Computed values

Q: What does LDA give for a (100) slab of GaAl2As3 (space group Imm2) (8.1-Å-thick slab) (remark: doubtful: it includes the strain energy of another functional's geometry)?
A: The surface energy is 0.89 J/m2.

Task: estimate the PBE result for a (0001) slab of Al2Cu (space group P-3m1) (18.7-Å-thick slab).
Answer: surface energy 1.16 J/m2

Task: estimate the PW91 result for the (100) surface of PbSi2C3 (space group Imm2) (8.2 Å film) (remark: doubtful: it includes the strain energy of another functional's geometry).
Answer: surface energy 2.12 J/m2

Task: estimate the PET-OMat-S (machine-learned potential) result for a (11-20) slab of In2GaAl2Sb5 (space group R3m) (9.0-Å-thick slab).
Answer: surface energy 0.41 J/m2

Q: What does r2SCAN give for a (001) slab of Na4IrO4 (space group I4/m) (7.1-Å-thick slab) (remark: doubtful: it includes the strain energy of another functional's geometry)?
A: The surface energy is 0.32 J/m2.

Task: estimate the r2SCAN+D3(BJ) result for the (11-20) surface of Al4P2AsSb (space group R3m) (10.1 Å film) (remark: doubtful: it includes the strain energy of another functional's geometry).
Answer: surface energy 0.88 J/m2

Q: What does PBE give for the (111) surface of L12 ScAl3 (space group Pm-3m) (7.1 Å film) (remark: doubtful: it includes the strain energy of another functional's geometry)?
A: The surface energy is 1.28 J/m2.

Q: What does PBEsol give for a (111) slab of CaF2-type NiSi2 (18.7-Å-thick slab)?
A: The surface energy is 1.24 J/m2.

Q: What does PET-OMat-S (machine-learned potential) give for a (11-20) slab of Cd3Se2Te (space group P3m1) (4.5-Å-thick slab)?
A: The surface energy is 0.18 J/m2.

Task: estimate the PBE result for a (001) slab of cubic Na3SbSe4 (14.8-Å-thick slab) (remark: doubtful: it includes the strain energy of another functional's geometry).
Answer: surface energy 0.16 J/m2

Q: What does PBE give for a (100) slab of LaPd2Ge2 (space group I4/mmm) (8.7-Å-thick slab) (remark: doubtful: it includes the strain energy of another functional's geometry)?
A: The surface energy is 1.10 J/m2.

Q: What does PET-OMat-S (machine-learned potential) give for the (100) surface of ZrCuSn2 (space group P4/nmm) (6.2 Å film)?
A: The surface energy is 1.16 J/m2.

Task: estimate the PBE result for a (100) slab of GaAlP2 (space group P-4m2) (5.8-Å-thick slab).
Answer: surface energy 0.88 J/m2

Q: What does PBEsol give for a (110) slab of cubic SrCl2 (12.2-Å-thick slab)?
A: The surface energy is 0.31 J/m2.

Task: estimate the MACE-MPA-0 (machine-learned potential) result for the (001) surface of rock-salt ScN (space group Fm-3m) (20.3 Å film).
Answer: surface energy 1.39 J/m2

Task: estimate the r2SCAN+D3(BJ)-ATM result for a (100) slab of HfTiO4 (space group C2/m) (12.2-Å-thick slab) (remark: doubtful: it includes the strain energy of another functional's geometry).
Answer: surface energy 1.90 J/m2